Ge3 N8 Si3 [Pm], (100) biaxial strain, ε = +2% / DFT-PBE / direction-averaged in-plane stress σip (positive for tension) 6.994 GPa
Cu2 Ir1 [I4/mmm], (110) biaxial strain, ε = -1.5% / DFT-PBEsol (remark: doubtful) / direction-averaged in-plane stress σip (positive for tension) -4.396 GPa